compound, system, functional, average bond length between the Bi adatom and the host atoms [Å], average distance from the top-layer Bi atom to its bonded host neighbors [Å]
clean GaSb(110) surface, "reaction Bi (adatom) + Sb (top layer) → Bi (top layer) + Sb (adatom) (incorporation of an adatom), A = 1.58 nm² per surface cell", r²SCAN+rVV10, 3.25, 2.76